With B2GP-PLYP-D3(BJ)//ωB97X-D3(BJ), we obtain for gaseous P(SiMe3)Cl2 (name: dichloro(trimethylsilyl)phosphine) (remark: not checked against measurements) a vertical ionization potential of 8.67 eV, an adiabatic IP of 8.07 eV, an adiabatic electron affinity of 1.25 eV and an anion vertical electron detachment energy (VEDE) of 3.17 eV. With B2GP-PLYP-D3(BJ)//ωB97X-D3(BJ), we obtain for gaseous MnCp(CO)(NCMe) (name: (acetonitrile)(carbonyl)(cyclopentadienyl)manganese) (remark: not checked against measurements; a ground state's spin is unsure; spin-contaminated) a vertical ionization potential of 5.50 eV, an adiabatic IP of 4.90 eV and a VDE (rearranged anion) of 1.34 eV. Calculations on gaseous TeCl(NEt2) (name: chloro(diethylamido)tellurium) with B2GP-PLYP-D3(BJ)//ωB97X-D3(BJ) (remark: not checked against measurements) yield a vertical ionization potential of 8.04 eV, a vertical electron affinity (VEA) of 0.15 eV, an adiabatic electron affinity of 1.48 eV and an anion vertical electron detachment energy (VEDE) of 2.78 eV. Calculations on gaseous Pt(CO)3(PMe3) (name: tricarbonyl(trimethylphosphine)platinum) with ωB97M-V//ωB97X-D3(BJ) (remark: not checked against measurements) yield a vertical ionization potential of 7.70 eV, an adiabatic IP of 7.09 eV, an adiabatic electron affinity (AEA) with the anion as a loose complex of fragments of 0.28 eV and a negative-ion vertical detachment energy (ion made up of loosely held fragments) of 1.45 eV. With ωB97M-V//ωB97X-D3(BJ), we obtain for gaseous TePhCl (name: chloro(phenyl)tellurium) (remark: not checked against measurements) a vertical ionization potential of 8.20 eV, an adiabatic IP of 7.94 eV, a vertical electron affinity (VEA) of 0.63 eV, an adiabatic electron affinity of 1.67 eV and an anion vertical electron detachment energy (VEDE) of 2.74 eV. With ωB97M-V//ωB97X-D3(BJ), we obtain for gaseous Cu(nacnac)(CNMe) (name: (N,N'-dimethyl-2,4-pentanediiminato)(methyl isocyanide)copper) (remark: not checked against measurements) a vertical ionization potential of 6.15 eV and an adiabatic IP of 6.02 eV.